{"formula": "Na2SnH6", "sg": "Fm-3m", "xc": "GGA-PBEsol", "lowest q = 0 optical phonon frequency ν_opt (minus sign if imaginary) [1/cm]": -440.2}
{"formula": "Ga₂Tl₂S₃Te", "sg": "P3m1", "xc": "rVV10", "lowest q = 0 optical phonon frequency ν_opt (minus sign if imaginary) [1/cm]": 15.85}
{"formula": "SnGaTlHgBr₄", "sg": "Cm", "xc": "GGA-PBEsol", "lowest q = 0 optical phonon frequency ν_opt (minus sign if imaginary) [1/cm]": 13.57, "mean high-frequency relative permittivity": 7.528, "n_avg (long-wavelength limit, mean over directions)": 2.744}
{"formula": "H2P2ZrO6", "sg": "P-3m1", "xc": "r2SCAN+D3(BJ)", "lowest q = 0 optical phonon frequency ν_opt (minus sign if imaginary) [1/cm]": -37.68}
{"formula": "CsCaInBr2Cl4", "sg": "C2", "xc": "r²SCAN", "lowest q = 0 optical phonon frequency ν_opt (minus sign if imaginary) [1/cm]": 31.19, "mean high-frequency relative permittivity": 2.557, "n_avg (long-wavelength limit, mean over directions)": 1.599}
{"formula": "modified-fluorite RuO₂", "xc": "GFN1-xTB (tight binding)", "lowest q = 0 optical phonon frequency ν_opt (minus sign if imaginary) [1/cm]": 151.9}
{"formula": "Mn", "sg": "R3̄m", "case": "under an applied pressure of 15 GPa", "xc": "CHGNet 0.3.0 (machine-learned potential)", "lowest q = 0 optical phonon frequency ν_opt (minus sign if imaginary) [1/cm]": 80.93}
{"formula": "Cd₂PbS₂Se", "sg": "Cmc2₁", "xc": "DFT-LDA", "lowest q = 0 optical phonon frequency ν_opt (minus sign if imaginary) [1/cm]": 34.60}
{"formula": "Zn₂GeO₄", "sg": "Cmmm", "case": "in the unit cell of Zn₂SnO₄", "xc": "r²SCAN", "lowest q = 0 optical phonon frequency ν_opt (minus sign if imaginary) [1/cm]": -105.0}
{"formula": "Hg₃Cd₃Se₅Te", "sg": "P3m1", "case": "biaxially strained by -1.5% in the (101̄0) plane", "xc": "PET-OMat-S (machine-learned potential)", "lowest q = 0 optical phonon frequency ν_opt (minus sign if imaginary) [1/cm]": 14.68}
{"formula": "Cd₃Mg₄O₇", "sg": "I4/mmm", "xc": "r²SCAN", "lowest q = 0 optical phonon frequency ν_opt (minus sign if imaginary) [1/cm]": 66.02, "lattice thermal conductivity at 300 K, averaged over x, y and z [W m⁻¹ K⁻¹]": 4.976, "300 K lattice thermal conductivity (LTC) transverse to the c axis [W m⁻¹ K⁻¹]": 5.680, "lattice thermal conductivity (κxx + κyy + κzz)/3 at 300 K with one isotope per element [W m⁻¹ K⁻¹]": 5.016}
{"formula": "NaOsF6", "sg": "R-3m", "xc": "HSE12", "lowest q = 0 optical phonon frequency ν_opt (minus sign if imaginary) [1/cm]": -80.85}
{"formula": "GaCu₂Ti", "sg": "P6₃/mmc", "xc": "SevenNet-l3i5 (machine-learned potential)", "lowest q = 0 optical phonon frequency ν_opt (minus sign if imaginary) [1/cm]": 78.69}
{"formula": "AgInS2", "sg": "P-4m2", "xc": "GGA-PBEsol", "lowest q = 0 optical phonon frequency ν_opt (minus sign if imaginary) [1/cm]": 37.92, "lattice thermal conductivity at 300 K, averaged over x, y and z [W m⁻¹ K⁻¹]": 2.064, "300 K lattice thermal conductivity (LTC) transverse to the c axis [W m⁻¹ K⁻¹]": 2.286, "κL,c(300 K) [W m⁻¹ K⁻¹]": 1.621, "lattice thermal conductivity (κxx + κyy + κzz)/3 at 300 K with one isotope per element [W m⁻¹ K⁻¹]": 2.071}
{"formula": "GaRuMg", "sg": "Pmmm", "case": "biaxially strained by +1.6% in the (100) plane", "xc": "HSE", "lowest q = 0 optical phonon frequency ν_opt (minus sign if imaginary) [1/cm]": 147.4}
{"formula": "In₄Sr₃", "sg": "Immm", "xc": "r²SCAN", "lowest q = 0 optical phonon frequency ν_opt (minus sign if imaginary) [1/cm]": 40.93}